DFT results

compound; functional; remark; energy barrier for interstitial carbon migration parallel to [1-10] [eV]; energy barrier for interstitial carbon migration parallel to [11-3] [eV]
grain-boundary diffusion of C along the Σ11 (332)[1-10] symmetric tilt boundary of fcc Cu; RPBE; the same calculation in r2SCAN missed its lab check; 0.59; 1.49